Calculated properties

r2SCAN+rVV10 run on trigonal Ce2N3H [P3m1], NSP calculation finished: density = 6.94 g/cm³, cohesive energy = 5.54 eV/atom
r2SCAN run on orthorhombic Na2S2O3 [Cmc21] finished: net moment = 0.00 μB per atom